DFT results

gas-phase dissociation Ga(MeCp)Me⁺ → Ga(MeCp)⁺ + CH3; ωB97M-V//ωB97X-D3(BJ) (remark: not checked against measurements); dissociation energy at 0 K 2.90 eV
otherwise H-saturated 4H-SiC(0001), reaction H(g) + F* → HF(g) (abstraction by a radical) at a surface Si atom, a neighbouring Si bears H, 0.98 nm² cell; HSE06-D3(BJ)//r²SCAN+rVV10 with a ωB97M-V cluster correction (remark: not checked against measurements); adsorption energy before reaction (negative if bound) 0.00 eV; reaction energy (from the separated reactants to the separated products) 0.83 eV; reaction energy (from the separated reactants to the adsorbed products, before desorption) 0.72 eV; desorption energy of the gaseous product 0.10 eV
RuO₂(101)/PbZr₀.₅Ti₀.₅O₃(001)/RuO₂(101) capacitor (P4mm film, O-terminated electrodes) under short-circuit conditions, 11 cation planes thick, ending in PbO, ordered alloy, rutile RuO2 strained to fit the film, single domain; HSE06 band edges on the r²SCAN+rVV10 line-up (remark: this method missed its lab check; the electrode is strained by up to 5.5%; an interface reacted); electron barrier (interface that the polarization points away from) 2.17 eV; electron barrier (interface that the polarization points toward) 1.31 eV; hole barrier (interface that the polarization points away from) 1.37 eV; hole barrier (interface that the polarization points toward) 2.23 eV
gas-phase dissociation RhCp(CO)(NMe3)⁻ → Rh(CO)(NMe3)⁻ + Cp; ωB97M-V//ωB97X-D3(BJ) (remark: not checked against measurements); dissociation energy at 0 K 2.62 eV
gaseous RuF2(CO)4, name: tetracarbonyldifluororuthenium; binary-encounter-Bethe (BEB) theory on Hartree-Fock orbitals with an ωB97M-V threshold (remark: not checked against measurements; Hartree-Fock's electronic state may differ from DFT's); electron-impact ionization rate coefficient (Maxwellian electrons, kT = 2 eV) 1.2e-16 m³/s; electron-impact ionization rate coefficient (Maxwellian electrons, kT = 3 eV) 1.2e-15 m³/s; electron-impact ionization rate coefficient (Maxwellian electrons, kT = 5 eV) 1e-14 m³/s; electron-impact ionization rate coefficient (Maxwellian electrons, kT = 10 eV) 7.1e-14 m³/s
beta1-ZnNi, r2SCAN structure; r²SCAN + Boltzmann transport with a constant mean free path (remark: this method missed its lab check; the bands' parts of the mean Hall coefficient nearly cancel, so unequal scattering could change even its sign; so anisotropic that a polycrystal's value can lie far from the mean); apparent carrier density from the size of the mean Hall coefficient at 295 K 35.6 ×10²² cm⁻³; Hall mobility at 295 K per nm of mean free path 0.179 cm²/(V s)
unmodified WO₃(001) in the monoclinic phase, ordered monolayer of the thiol C12H10S (R-SH → RS* + H*, R = biphenyl-4-yl, H* on a surface anion); optB88-vdW on rev-vdW-DF2 geometries (remark: not checked against measurements; a small difference, which magnifies errors; at one density or more, protons moved, so the layer isn't quite the equation's product); reaction energy per added molecule (on going from 1.84 to 3.69 per nm², negative if favourable) -1.8 eV
bixbyite In2O3 (Ia-3), Tc on In's site, in its lowest form at each charge; r2SCAN (remark: the supercell may bias an open shell's anisotropy; not checked against measurements); lowest principal value of the elastic dipole (positive if it expands the crystal) (charge +2, Fermi level at the valence band top) -4.0 eV; middle principal value of the elastic dipole (positive if it expands the crystal) (charge +2, Fermi level at the valence band top) -3.5 eV; highest principal value of the elastic dipole (positive if it expands the crystal) (charge +2, Fermi level at the valence band top) -3.1 eV
SiHCH₃* → SiCH₃* + H* on Ni(111); harmonic transition-state theory on r²SCAN+rVV10//rev-vdW-DF2 (remark: the same calculation in rev-vdW-DF2 missed its lab check on barriers; a stray imaginary mode, so a lower structure may lie near; no saddle was found on the path); log10 of the backward rate constant in s⁻¹ (300 °C, per site at unit coverages) 10.5
HNMe2 adsorbed on amorphous SiO2 with 4.1 OH per nm², coverage 0.69 per nm², intact; ωB97M-V//r²SCAN+rVV10 (remark: the same calculation in r2SCAN+rVV10 missed its lab check; one small patch, and a learned potential made the glass; the surface is metastable, as it has a lower form; at best metastable, as a reacted form is lower in r2SCAN+rVV10); adsorption energy (negative if bound) -0.88 eV
clean AlAs(110), band of the skeletal bend at C bonded to As and three C (mixed with the bend of AsH bonded to Al and C; bend of AsH bonded to three Al; the 2nd highest in wavenumber of 3 such; one mode per cell) at the reacting site after the step AsH2C(CH3)3(g) → AsHC(CH3)3* + H* (at two bonded surface atoms (bare Al and bare As)), 1.4 nm² cell; r²SCAN+rVV10 (remark: the product may have lower forms); harmonic wavenumber 524 cm-1; harmonic wavenumber with D in place of H 451 cm-1
wurtzite AlN with Zn on 16.7% of the cation sites and Zr on 16.7% of the cation sites, (0001) film at +3% biaxial strain, one quasi-random Al32Zn8Zr8N48 cell; r2SCAN (remark: not checked against measurements); longitudinal sound speed along c at open circuit 8.02 km/s
surface reaction CH₃C(O)CC(CH₂)O(ads) + O(ads) → CH₃C(O)CC(CH)O(ads) + OH(ads) on Ir(211); r²SCAN+rVV10//rev-vdW-DF2 (remark: the same calculation in rev-vdW-DF2 missed its lab check); activation barrier from the separately adsorbed reactants 1.65 eV
substitutional fluorine impurity (F_O) in an amorphous oxide of In and Zn in the atomic ratio 5:1, at an O site originally bonded to In at 2.10 Å, In at 2.11 Å, In at 2.15 Å, Fermi level at the conduction band minimum, against ½F2 and ½O2; HSE06 (relaxed in HSE06) (remark: a learned potential made the glass; not checked against measurements; one site in one model; may include the glass's own relaxation); formation energy (charge +1) -1.56 eV
amorphous In-Ga-Zn oxide (In:Ga:Zn = 2:1:3), Zn atom (bonded to 5 O; 3.53 Å from the defect) at an O vacancy (charge 0; the missing O was bonded to 1 In, 1 Ga and 2 Zn; nearest metals Zn at 1.7 Å, In at 1.7 Å, Ga at 2.0 Å, Zn at 2.4 Å and Zn at 3.5 Å); r2SCAN (remark: not checked against measurements; a learned potential made the glass; it may ionize in a larger cell; includes a lasting rearrangement of the glass; with the core hole its sign may differ); initial-state Zn 1s binding-energy shift (relative to its element's mean in the defect-free film) 0.12 eV; initial-state Zn 1s binding-energy shift (relative to the same atom without the defect) -0.09 eV
adsorbed PH on Si-terminated NiSi₂(111); r²SCAN+rVV10//rev-vdW-DF2 (remark: the same calculation in rev-vdW-DF2 missed its lab check); formation energy (against PH3(g) and H2(g)) -0.63 eV
gaseous Ir(NH2)⁻, doublet, anion of: amidoiridium; PBE0-D3(BJ)//ωB97X-D3(BJ); electronic energy of the quartet relative to the doublet 0.22 eV
the aqueous conversion of [Sn(NH3)2(H2O)2]²⁺ (distorted seesaw, singlet) to [Sn(NH3)2(H2O)]²⁺ (trigonal pyramidal, singlet), balanced by liquid water; PBE0-D3(BJ)/SMD//B3LYP-D4 with no outer waters (remark: not checked against measurements); standard Gibbs energy change at 25 °C 7.8 kJ/mol
the transition state of the gas-phase reaction Hf(CH3)2Cp2 + cyclo[OSiH2OSiH2OSiH2] → Hf(OSiH2OSiH2OSiH2(cyclo[CHCHCHCHCH]))(CH3)2Cp, singlet path; second reactant: a molecular model of a siloxane ring of three Si; surface modeled: silica; ωB97X-D3(BJ) (remark: another of the model's groups binds in the highest saddle, which may lie too low); Hf-C distance (breaking bond) 2.57 Å; Hf-C Mayer bond order (breaking bond) 0.70; Si-O distance (breaking bond) 1.73 Å; Si-O Mayer bond order (breaking bond) 0.82; Hf-O distance (forming bond) 2.26 Å; Hf-O Mayer bond order (forming bond) 0.28
F⁻ attack on a GeF₃-SnH₃ cluster representing GeSn with Ge–Sn bond rupture in aqueous medium, 3 further explicit waters, etchant at 1 mol/L, associative path; LC-ωPBE-D3(BJ)/SMD//B3LYP-D4 (remark: this method missed its lab check); Gibbs energy barrier at 25 °C (largest rise from the reactants or any minimum reached first) 131.4 kJ/mol; log10 of the Eyring rate per bond in s⁻¹ (25 °C, 1 mol/L of etchant) -10.2
free pair of neutral lithium and bromine atoms, lowest electronic state found, spin-unrestricted; scalar-relativistic r²SCAN; expectation value of S² (1.4 Å apart) 0.00; expectation value of S² (1.5 Å apart) 0.00; expectation value of S² (1.6 Å apart) 0.00; expectation value of S² (1.8 Å apart) 0.00
amorphous In-Ga-Zn-O (In:Ga:Zn = 1:2:1), O atom (bonded to 2 Ga and 1 Zn; 3.51 Å from the defect) at interstitial H (charge -1; as H on metal; nearest metals Ga at 1.6 Å, Zn at 2.1 Å, Ga at 2.7 Å, Ga at 3.1 Å and Ga at 3.2 Å); HSE06 on r²SCAN geometries (remark: such values missed their lab check; a learned potential made the glass; usually not the lowest form at this charge; includes a lasting rearrangement of the glass); quadrupole coupling C_Q of ¹⁷O 5.98 MHz
clean vicinal Si(001)-2×1 with rebonded SB steps, reaction AsH3(g) → AsH2* + H* (dissociative adsorption) at the two atoms of the upper terrace's last dimer (bare Si and bare Si), 4.73 nm² cell; transition-state theory on HSE06-D3(BJ)//r²SCAN+rVV10 (remark: r2SCAN+rVV10 missed its lab check on barriers; the steps were kept buckled, though a level form with spins is lower in some methods); log10 of the rate of crossing the barrier in s⁻¹ (from the gas at 1 Torr, per free site, 800 °C) 4.4; log10 of the rate of crossing the barrier in s⁻¹ (from the gas at 1 Torr, per free site, 1000 °C) 4.2; log10 of the rate constant of crossing the barrier in s⁻¹ (from the adsorbed state, 400 °C) 8.8; log10 of the rate constant of crossing the barrier in s⁻¹ (from the adsorbed state, 600 °C) 9.7; log10 of the rate constant of crossing the barrier in s⁻¹ (from the adsorbed state, 800 °C) 10.3; log10 of the rate constant of crossing the barrier in s⁻¹ (from the adsorbed state, 1000 °C) 10.7
P21/c HfO₂ with 12.5% of the cations replaced by Sm, charge-balanced by O vacancies at 3.12% site concentration, stress-free, one quasi-random Hf28Sm4O62 cell; r2SCAN (remark: not checked against measurements); shortest edge of the pseudocubic cell 5.175 Å; middle edge of the pseudocubic cell 5.222 Å; longest edge of the pseudocubic cell 5.335 Å